Simulation summary

## clean Cu(111), ordered monolayer of the phosphonic acid C6H6F9O3P (R-PO(OH)2 → RPO3H* + ½ H2, R = 1H,1H,2H,2H-perfluorohexyl), packing density 3.64 molecules/nm², 2 per supercell
BEEF-vdW on rev-vdW-DF2 geometries results
remark: this kind of calculation missed its lab check; such changes were mostly too negative
work function shift relative to the uncoated surface: 0.61 eV

## pristine α-Al2O3(0001), ordered monolayer of the phosphonic acid C18H39O3P (R-PO(OH)2 → RPO3H* + H*, R = octadecyl, H* on a surface anion), packing density 5.11 molecules/nm², 1 per supercell
optB88-vdW on rev-vdW-DF2 geometries results
remark: this kind of calculation missed its lab check; such changes were mostly too negative; protons moved, so the layer isn't quite the equation's product; includes a rearrangement of the surface
work function shift ΔΦ on coating (vacuum-level step, excluding band bending): -0.16 eV

## bare Mo(110), ordered monolayer of the phosphonic acid C6H7O3P (R-PO(OH)2 → RPO3H* + ½ H2, R = phenyl), 3.58 molecules per nm², 1 per cell
optB88-vdW on rev-vdW-DF2 geometries results
remark: this kind of calculation missed its lab check; such changes were mostly too negative; noisy by about 0.05 eV
work function shift relative to the uncoated surface: -1.88 eV

## bare monoclinic HfO2(001), ordered monolayer of the carboxylic acid C11H5F17O2 (R-COOH → RCOO* + H*, R = 1H,1H,2H,2H-perfluorodecyl, H* on a surface anion), 3.79 molecules per nm², 1 per cell
r2SCAN+rVV10 on rev-vdW-DF2 geometries results
remark: this kind of calculation missed its lab check; such changes were mostly too negative; includes a rearrangement of the surface
work function shift ΔΦ on coating (vacuum-level step, excluding band bending): -0.05 eV

## bare (101)-oriented anatase TiO2 substrate, ordered monolayer of the sulfonic acid C8H18O3S (R-SO3H → RSO3* + H*, R = octyl, H* on a surface anion), packing density 5.17 molecules/nm², 2 per supercell
BEEF-vdW on rev-vdW-DF2 geometries results
remark: this kind of calculation missed its lab check; such changes were mostly too negative
work function shift ΔΦ on coating (vacuum-level step, excluding band bending): -0.81 eV

## clean Ru(0001), ordered monolayer of the alkyne C14H26 (R-C≡CH → RCC* + ½ H2, R = dodecyl), packing density 3.97 molecules/nm², 1 per supercell
optB88-vdW on rev-vdW-DF2 geometries results
remark: this kind of calculation missed its lab check; such changes were mostly too negative; noisy by about 0.05 eV
work function shift relative to the uncoated surface: -1.24 eV

## bare monoclinic WO3(001) substrate, ordered monolayer of the thiol C12H10S (R-SH → RS* + H*, R = biphenyl-4-yl, H* on a surface anion), packing density 3.69 molecules/nm², 2 per supercell
optB88-vdW on rev-vdW-DF2 geometries results
remark: this kind of calculation missed its lab check; such changes were mostly too negative; protons moved, so the layer isn't quite the equation's product
work function shift ΔΦ on coating (vacuum-level step, excluding band bending): -1.99 eV

## clean W(110), ordered monolayer of the sulfonic acid C4H10O3S (R-SO3H → RSO3* + ½ H2, R = butyl), packing density 4.72 molecules/nm², 1 per supercell
optB88-vdW on rev-vdW-DF2 geometries results
remark: this kind of calculation missed its lab check; such changes were mostly too negative; noisy by about 0.05 eV
work function shift relative to the uncoated surface: -3.42 eV